DFT results

At the PBEsol at r2SCAN's lattice level, the complex formed by a hydrogen interstitial defect and arsenic on the boron site in cubic BAs (space group #216) (charge -1, C3v symmetry, local vibrational mode: the 2nd highest of 2, a bend or wag of H across its bond to As, 2-fold degenerate) shows an ω_harm (64-site cell, 1 k-point) of 919 cm-1.

According to r²SCAN, the complex formed by a vacancy on the germanium sublattice and a vacancy on the germanium sublattice in zincblende SiGe (ordered alloy, total magnetic moment 0 μB for q = 0 and 1 μB for q = -1) (remark: the same atoms are lower as another defect; the spin is unsure; may be a broken-symmetry spin state; this method missed its lab check) has an acceptor level (0/-) above Ev of 0.22 eV and an acceptor level (0/-) below Ec of 0.56 eV.

At the r2SCAN+rVV10//rev-vdW-DF2 level, Al(C2H5)3 adsorbed on Al/Ni-terminated NiAl(110) precovered with 1.2 iPr-amd per nm² (1.64 nm² cell, iPr-amd: N,N'-diisopropylacetamidinate) (remark: the same calculation in rev-vdW-DF2 missed its lab check on clean surfaces; the layer rearranges into a higher form than its reference, and a lower one may exist; the clean surface's cell may differ in width) shows a change in E_ads with respect to the pristine surface (positive = less strongly bound) of 0.47 eV.

According to PBEsol on HSE06 geometries, oxygen-site sulfur in MgO (charge +1, spin 1/2, about D2h symmetry, nucleus: O with 6 Mg at 2.08 to 2.11 Å, 5.93 Å from the atom with the most spin, mean of 2 alike) has an isotropic part of the ¹⁷O hyperfine tensor of -0.62 MHz, an anisotropic ¹⁷O hyperfine coupling constant b (A∥ = a + 2b) of -2.56 MHz, an e²qQ/h for ¹⁷O of -0.39 MHz and an atomic spin population (Voronoi partitioning) of 0.016 electrons.

At the r2SCAN on PBEsol geometries level, randomly placed Rh atoms on W sites in W (space group Im-3m) (3.0 per 100 lattice sites) shows an estimated relative weight of W states in the Fermi-level PDOS of 90 % and an estimated relative weight of Rh states in the Fermi-level PDOS of 10 %.

According to r²SCAN, Ti on Si's site next to interstitial F in 4H-SiC (space group P63mc) (4H polytype, charge +1, nearly C3v symmetry) has a bond length r(F–C) in the defect centre of 1.435 Å and a total spin magnetic moment of 0 Bohr magnetons.

At the ωB97M-V//r2SCAN+rVV10 level, the reaction Al* + 3 F* + iPrOH(g) → AlF2(OiPr)(g) + HF(g) at the added Al atom (originally bonded to 5 F) on α-AlF3(01-12) with one added AlF3 unit (1.92 nm² cell) (remark: r2SCAN+rVV10 missed its lab check on which materials etch) shows an energy change of the overall reaction per etched atom of 3.76 eV.

According to transition-state theory on rev-vdW-DF2//r2SCAN+rVV10, the reaction Si2H6(g) → SiH3* + SiH3* (dissociative adsorption) at the two atoms of one dimer (bare As and bare As) on adsorbate-free InAs(001)-β2(2×4) (for a top dimer in a 2.96 nm² periodic cell) (remark: r2SCAN+rVV10 missed its lab check on barriers) has a log10 of the rate in s⁻¹ per unoccupied site for gas-phase reactant at 1 Torr crossing the barrier at 400 °C of -7.3, a log10 of the rate in s⁻¹ per unoccupied site for gas-phase reactant at 1 Torr crossing the barrier at 550 °C of -5.5, a log10 of the rate in s⁻¹ per unoccupied site for gas-phase reactant at 1 Torr crossing the barrier at 700 °C of -4.2, a log10 of the rate constant in s⁻¹ from the adsorbed state at 400 °C of 0.5, a log10 of the rate constant in s⁻¹ from the adsorbed state at 550 °C of 2.6 and a log10 of the rate constant in s⁻¹ from the adsorbed state at 700 °C of 4.1.

At the rev-vdW-DF2 level, the dissociation of adsorbed CH2C(CH2)NH into adsorbed CH2C(CH2)N and H on Ni/Si-terminated NiSi(010) (b < a < c setting) (remark: not checked against measurements) shows a ΔrE for separately adsorbed species of 0.07 eV.

At the r²SCAN level, a Zn atom (with a share of the trapped electrons; neighbours O at 1.97, 2.09 and 2.12 Å; nearest metal In at 2.55 Å; 4.7 Å from the defect) at interstitial H (charge -1; as a hydroxyl; nearest metals In at 2.6 Å, Zn at 2.7 Å, In at 2.7 Å, Zn at 2.9 Å and Zn at 2.9 Å) in amorphous In-Zn oxide (In:Zn = 1:3) (remark: such values missed their lab check; a learned potential made the glass; it may ionize in a larger cell; metals trap two of the electrons, and in HSE06 such forms are almost never as stable as charge +1; includes a lasting rearrangement of the glass) shows a ⁶⁷Zn quadrupole coupling constant (C_Q) of 27.0 MHz and a quadrupolar asymmetry of 0.67.

According to RPBE ΔSCF on r2SCAN+rVV10 geometries, a surface Ir atom (bonded to 9 Ir, and to N of the adsorbate; 0.1 Å above the adsorbate-free surface's top heavy atom) beside intact adsorbed MeNH2 on bare (111)-oriented iridium surface (areal coverage of 0.98 per square nanometer) (remark: its lab check passed, but had no case like this) has an Ir 4f7/2 binding energy (referenced to the Fermi level, calibrated to one measured line) of 60.72 eV and an Ir 4f7/2 core-level shift with respect to the substrate line of -0.09 eV.

According to HSE06, interstitial O in wurtzite AlN (space group P63mc) (net spin 1 μB at charge -1 and 0 μB at charge -2, in a metastable form at charge -1) (remark: one charge is never the lowest (negative U); other motions may carry the capture; such barriers missed their lab check, and real ones can be far lower) has a non-radiative hole-capture barrier by Marcus theory, starting from charge state -2 of 0.22 eV.